Ru3Nb2Si2 (space group R3m, #160); r2SCAN (remark: signs depend on the cell's orientation); piezoelectric stress coefficient (e15): -0.46 C/m²; piezoelectric stress coefficient (e22): 0.06 C/m²; piezoelectric stress coefficient (e31): -0.14 C/m²; piezoelectric stress coefficient (e33): 0.77 C/m²
Ag2Ba2AsP (space group P-6m2, #187); r2SCAN+rVV10 and r2SCAN (remark: signs depend on the cell's orientation); piezoelectric stress coefficient (e22): -0.04 C/m²
indium monosulfide (space group R3m, #160); r2SCAN (remark: signs depend on the cell's orientation); piezoelectric stress coefficient (e15): 0.83 C/m²; piezoelectric stress coefficient (e22): 0.38 C/m²; piezoelectric stress coefficient (e31): 1.09 C/m²; piezoelectric stress coefficient (e33): 3.83 C/m²
W2AlNiO8 (space group P1, #1); r2SCAN+U and HSE06 (remark: signs depend on the cell's orientation); piezoelectric stress coefficient (e11): 0.21 C/m²; piezoelectric stress coefficient (e12): 0.39 C/m²; piezoelectric stress coefficient (e13): 0.32 C/m²; piezoelectric stress coefficient (e14): 0.62 C/m²; piezoelectric stress coefficient (e15): 0.25 C/m²; piezoelectric stress coefficient (e16): -0.06 C/m²
AlInZnTeSe3 (space group P1, #1); r2SCAN+rVV10 and r2SCAN (remark: signs depend on the cell's orientation); piezoelectric stress coefficient (e21): -0.02 C/m²; piezoelectric stress coefficient (e22): -0.02 C/m²; piezoelectric stress coefficient (e23): 0.01 C/m²; piezoelectric stress coefficient (e24): 0.02 C/m²; piezoelectric stress coefficient (e25): 0.13 C/m²; piezoelectric stress coefficient (e26): -0.02 C/m²
Ge3TeSe2 (space group P3m1); r2SCAN+rVV10 and r2SCAN (remark: signs depend on the cell's orientation); piezoelectric stress coefficient (e15): 2.66 C/m²; piezoelectric stress coefficient (e22): 1.22 C/m²; piezoelectric stress coefficient (e31): -0.10 C/m²; piezoelectric stress coefficient (e33): 2.23 C/m²
InGa3N4 (space group P-43m); r2SCAN (remark: signs depend on the cell's orientation); piezoelectric stress coefficient (e14): 0.44 C/m²
CrCo3Se4 (space group P-43m, #215); r2SCAN+U and HSE06 (remark: signs depend on the cell's orientation); piezoelectric stress coefficient (e31): 0.01 C/m²; piezoelectric stress coefficient (e32): 0.12 C/m²; piezoelectric stress coefficient (e33): 0.12 C/m²; piezoelectric stress coefficient (e35): 0.23 C/m²
titanium disulfide (space group P6_3mc, #186); r2SCAN+rVV10 and r2SCAN (remark: signs depend on the cell's orientation); piezoelectric stress coefficient (e15): -0.02 C/m²; piezoelectric stress coefficient (e31): 0.05 C/m²; piezoelectric stress coefficient (e33): 0.14 C/m²
Li2B6O9F2 (space group Cc, #9); r2SCAN (remark: signs depend on the cell's orientation); piezoelectric stress coefficient (e31): -0.08 C/m²; piezoelectric stress coefficient (e32): -0.17 C/m²; piezoelectric stress coefficient (e33): 0.03 C/m²; piezoelectric stress coefficient (e35): 0.03 C/m²
β-NaFeO2-type magnesium tin nitride; r2SCAN (remark: signs depend on the cell's orientation); piezoelectric stress coefficient (e15): -0.39 C/m²; piezoelectric stress coefficient (e24): -0.34 C/m²; piezoelectric stress coefficient (e31): -0.53 C/m²; piezoelectric stress coefficient (e32): -0.58 C/m²; piezoelectric stress coefficient (e33): 1.31 C/m²
aluminum thiophosphate (space group I-4, #82); r2SCAN (remark: signs depend on the cell's orientation); piezoelectric stress coefficient (e14): -0.01 C/m²; piezoelectric stress coefficient (e15): 0.00 C/m²; piezoelectric stress coefficient (e31): -0.17 C/m²; piezoelectric stress coefficient (e36): -0.18 C/m²
K3B3O4(OH)4·2H2O (space group Cmc2_1, #36); r2SCAN (remark: signs depend on the cell's orientation); piezoelectric stress coefficient (e15): -0.18 C/m²; piezoelectric stress coefficient (e24): -0.13 C/m²; piezoelectric stress coefficient (e31): -0.13 C/m²; piezoelectric stress coefficient (e32): -0.10 C/m²; piezoelectric stress coefficient (e33): 0.23 C/m²
Te2SO7 (space group Pmn2_1, #31); r2SCAN+rVV10 and r2SCAN (remark: signs depend on the cell's orientation); piezoelectric stress coefficient (e15): 0.70 C/m²; piezoelectric stress coefficient (e24): -0.45 C/m²; piezoelectric stress coefficient (e31): -0.44 C/m²; piezoelectric stress coefficient (e32): -0.78 C/m²; piezoelectric stress coefficient (e33): -1.36 C/m²
YAl3N4 (space group Cm); r2SCAN (remark: signs depend on the cell's orientation); piezoelectric stress coefficient (e31): -0.84 C/m²; piezoelectric stress coefficient (e32): 0.34 C/m²; piezoelectric stress coefficient (e33): -0.16 C/m²; piezoelectric stress coefficient (e35): -0.05 C/m²
FeGe4P4 (space group P1, #1); r2SCAN (remark: signs depend on the cell's orientation); piezoelectric stress coefficient (e11): 0.26 C/m²; piezoelectric stress coefficient (e12): 0.09 C/m²; piezoelectric stress coefficient (e13): -0.04 C/m²; piezoelectric stress coefficient (e14): 0.05 C/m²; piezoelectric stress coefficient (e15): 0.03 C/m²; piezoelectric stress coefficient (e16): -0.03 C/m²
Au2BaSiSe3S (space group P1, #1); r2SCAN+rVV10 and r2SCAN (remark: signs depend on the cell's orientation); piezoelectric stress coefficient (e31): -0.03 C/m²; piezoelectric stress coefficient (e32): 0.03 C/m²; piezoelectric stress coefficient (e33): 0.07 C/m²; piezoelectric stress coefficient (e34): -0.02 C/m²; piezoelectric stress coefficient (e35): 0.06 C/m²; piezoelectric stress coefficient (e36): 0.09 C/m²
Ti3TeO8 (space group P1); r2SCAN (remark: signs depend on the cell's orientation); piezoelectric stress coefficient (e31): 0.08 C/m²; piezoelectric stress coefficient (e32): -0.07 C/m²; piezoelectric stress coefficient (e33): -0.03 C/m²; piezoelectric stress coefficient (e34): 0.11 C/m²; piezoelectric stress coefficient (e35): -0.04 C/m²; piezoelectric stress coefficient (e36): -0.03 C/m²
VTiO4 (space group Cm, #8); r2SCAN+U and HSE06 (remark: signs depend on the cell's orientation); piezoelectric stress coefficient (e31): -0.55 C/m²; piezoelectric stress coefficient (e32): -1.07 C/m²; piezoelectric stress coefficient (e33): -1.36 C/m²; piezoelectric stress coefficient (e35): 0.08 C/m²
rubidium tetraperoxotantalate (space group I-42m, #121); r2SCAN (remark: signs depend on the cell's orientation); piezoelectric stress coefficient (e14): -0.10 C/m²; piezoelectric stress coefficient (e36): -0.36 C/m²
InMn2CuSe4 (space group I-42m, #121); r2SCAN+rVV10 and HSE06 (remark: signs depend on the cell's orientation); piezoelectric stress coefficient (e14): 0.10 C/m²; piezoelectric stress coefficient (e36): 0.14 C/m²
potassium hypochromate (space group Fmm2, #42); r2SCAN+U and HSE06 (remark: signs depend on the cell's orientation); piezoelectric stress coefficient (e15): 0.18 C/m²; piezoelectric stress coefficient (e24): 0.23 C/m²; piezoelectric stress coefficient (e31): 0.49 C/m²; piezoelectric stress coefficient (e32): 0.23 C/m²; piezoelectric stress coefficient (e33): 0.39 C/m²
Cr2FeSeS3 (space group Cm, #8); r2SCAN+U and HSE06 (remark: signs depend on the cell's orientation); piezoelectric stress coefficient (e11): 0.09 C/m²; piezoelectric stress coefficient (e12): 0.03 C/m²; piezoelectric stress coefficient (e13): -0.06 C/m²; piezoelectric stress coefficient (e15): -0.01 C/m²; piezoelectric stress coefficient (e24): 0.00 C/m²; piezoelectric stress coefficient (e26): -0.14 C/m²
SnI2O6F2 (space group P2_1, #4); r2SCAN+rVV10 and r2SCAN (remark: signs depend on the cell's orientation); piezoelectric stress coefficient (e34): -0.07 C/m²; piezoelectric stress coefficient (e36): 0.04 C/m²